| crystal | space group | measured | functional | result |
|---|---|---|---|---|
| orthorhombic SnWO4 | - | band gap = 1.7 eV (α, orthorhombic); SnWO4 (β, P213): optical gap = 2.91 eV (powder, microcubes) | HSE06 | theoretical minimum direct energy gap 2.15 eV; theoretical band gap including spin-orbit coupling 2.05 eV; theoretical smallest same-k valence-to-conduction gap with SOC 2.06 eV |
| monoclinic Ra2NiSb2 | C2/m, monoclinic | - | r2SCAN+rVV10 | resistivity × MFP, worst axis 152 ×10⁻¹⁶ Ω m² |